A neutral zinc vacancy (V_Zn) in tetragonal LaCu2Zn2 (space group I4/mmm) (25-atom supercell, elemental reference states) was studied in DFT-HSE06 (remark: doubtful: it includes the strain energy of another functional's geometry), where its defect formation enthalpy ΔH_f equals 0.85 eV.
orthorhombic Ag21AlSn2 (space group Immm) was studied in DFT-PBEsol, where its V/N equals 17.0 Å^3/atom.
Within optPBE-vdW, lead incorporated on the gallium sublattice (Pb_Ga) in tetragonal Ga2Se2Te (space group I4_1md) (sublattice concentration 1/12) is found to have a total magnetic moment per cell of 1 μ_B and a maximum local spin moment of 0.231 μ_B.
Within mTASK, N substituting for S (site 3 of 5) in Rb4In2S5 (space group P-1) (10% N) is found to have a total magnetic moment per cell of 1 μ_B and a maximum local spin moment of 0.714 μ_B.